crystal & symmetry & system & method & remark & minimum Gd–O interatomic distance in charge state +3 [Å] & Gd displacement from the ideal lattice site, charge state +3 [Å] & minimum Gd–O interatomic distance in charge state +2 [Å] & Gd displacement from the ideal lattice site, charge state +2 [Å] & minimum Gd–O interatomic distance in charge state -1 [Å] & Gd displacement from the ideal lattice site, charge state -1 [Å] \\
\hline
lead zirconium titanium oxide (Pb₂ZrTiO₆) & No. 160 & Gd_Zr defect & DD-RSH-CAM & this charge state isn't settled & 2.22 & 0.16 & 2.12 & 0.37 & 2.15 & 0.19 \\